Simulation summary

With hybrid DFT (HSE06), we obtain for neutral Vac_{S} in NiTeS2 (R-3m) (28 atoms per supercell, pure elements as reference) (remark: doubtful: it includes the strain energy of another functional's geometry) a formation enthalpy of -1.9 eV.

With DFT-PBEsol, we obtain for neutral Vac_{Ge} (site 2 of 2) in ordered Sn0.5Ge2.5N4 (I-4) (28 atoms per supercell, pure elements as reference) a formation enthalpy of 7.7 eV.

Calculations on neutral In_{Rh} in RhAg2In (P4/mmm) (32 atoms per supercell, pure elements as reference) with mBEEF (remark: doubtful: it includes the strain energy of another functional's geometry) yield a formation enthalpy of 1.3 eV.

With MACE-MPA-0+D3(BJ) (machine-learned potential), we obtain for neutral Vac_{O} (site 4 of 4) in kaliochalcite (KH3Cu2S2O10) (36 atoms per supercell, pure elements as reference) a formation enthalpy of 3.0 eV.

With DFT (LDA), we obtain for neutral Vac_{La} in LaNiGeN (P4/nmm) (32 atoms per supercell, pure elements as reference) (remark: doubtful: it includes the strain energy of another functional's geometry) a formation enthalpy of 5.2 eV.

Calculations on neutral Vac_{Y} in CaYPd6 (P4/mmm) (32 atoms per supercell, pure elements as reference) with hybrid DFT (HSE06) (remark: doubtful: it includes the strain energy of another functional's geometry) yield a formation enthalpy of 5.7 eV.

Calculations on neutral Vac_{Mn} (next to 4 Mn and 8 Pd) in Mn3Pd4Zn (I4/mmm) (32 atoms per supercell, pure elements as reference) with r2SCAN+rVV10 (remark: doubtful: it includes the strain energy of another functional's geometry) yield a formation enthalpy of 2.1 eV.

Calculations on neutral Vac_{Hf} in Hf2CrSi2 (P4/mbm) (30 atoms per supercell, pure elements as reference) with DFT (r2SCAN) (remark: doubtful: it includes the strain energy of another functional's geometry) yield a formation enthalpy of 3.0 eV.

Calculations on neutral Vac_{Mo} (site 3 of 3) in Nb3Mo9Al4 (P-4m2) (32 atoms per supercell, pure elements as reference) with PET-MAD-S 1.6 (machine-learned potential) yield a formation enthalpy of 2.9 eV.

Calculations on neutral Pd_{Ge} (4-fold site) in La2Pd4InGe3 (P-4m2) (30 atoms per supercell, pure elements as reference) with hybrid DFT (HSE06) (remark: doubtful: it includes the strain energy of another functional's geometry) yield a formation enthalpy of 0.2 eV.

Calculations on a neutral Pd-on-Al antisite in Mg5PdAl (P4/mmm) (56-atom cell, from the pure elements) with LAK (remark: doubtful: it includes the strain energy of another functional's geometry) yield a formation enthalpy of -1.2 eV.

Calculations on neutral Si_{Ge} (site 5 of 6) in Ge6Si5C (Pm) (72 atoms per supercell, pure elements as reference) with DFT (LDA) (remark: doubtful: it includes the strain energy of another functional's geometry) yield a formation enthalpy of -0.1 eV.

With SevenNet-0 (machine-learned potential), we obtain for neutral B_{i} in AgCuGa (P-6m2) (36 atoms per supercell, pure elements as reference) a formation enthalpy of 1.4 eV.

Calculations on neutral Ca_{In} in Ca5InSi2 (Fmmm) (32 atoms per supercell, pure elements as reference) with r2SCAN+SOC (remark: doubtful: it includes the strain energy of another functional's geometry) yield a formation enthalpy of 2.5 eV.

Calculations on neutral B_{i} in ordered Hf0.5Ti0.5N (R3m) (28 atoms per supercell, pure elements as reference) with MACE-MPA-0 (machine-learned potential) yield a formation enthalpy of 1.2 eV.

With SevenNet-0 (machine-learned potential), we obtain for neutral Vac_{Tl} (site 1 of 2) in thallium(I) oxide (R-3m) (24-atom host supercell, O-rich regime) (remark: doubtful: it includes the strain energy of another functional's geometry) a formation enthalpy of -0.4 eV.

Calculations on a neutral Pb vacancy (site 3 of 3) in Pb5HgTe6 (C2/m) (36-atom cell, from the pure elements) with mBEEF (remark: doubtful: it includes the strain energy of another functional's geometry) yield a formation enthalpy of 1.5 eV.

Calculations on a neutral Te vacancy in Pt2BiTe3 (P-3m1) (36-atom cell, from the pure elements) with DFT-PBEsol yield a formation enthalpy of 2.1 eV.

Calculations on neutral Hf_{Co} (9-fold site) in HfCoAl (P31m) (27 atoms per supercell, pure elements as reference) with DFT (r2SCAN) yield a formation enthalpy of 3.0 eV.

Calculations on neutral Zr_{Au} in Zr4AuGa (P4/mcc) (24 atoms per supercell, pure elements as reference) with DFT (r2SCAN) yield a formation enthalpy of 1.6 eV.

Calculations on a neutral Ni-on-In antisite in Ni8In2Bi (P4/mmm) (44-atom cell, from the pure elements) with MACE-MPA-0 (machine-learned potential) yield a formation enthalpy of 0.6 eV.

Calculations on neutral B_{i} in CsCl-type LaTl (32-atom host supercell, La-rich regime) with r2SCAN+SOC (remark: doubtful: it includes the strain energy of another functional's geometry) yield a formation enthalpy of 1.1 eV.

With DFT-PBEsol, we obtain for neutral Vac_{La} in rock-salt lanthanum antimonide (Fm-3m) (32-atom host supercell, Sb-rich regime) a formation enthalpy of 3.1 eV.

Calculations on neutral Vac_{Ni} (next to 2 Fe, 2 Mn, 4 Ni and 4 Pd) in Mn2FePd3Ni6 (Amm2) (24 atoms per supercell, pure elements as reference) with DFT-PBEsol yield a formation enthalpy of 1.8 eV.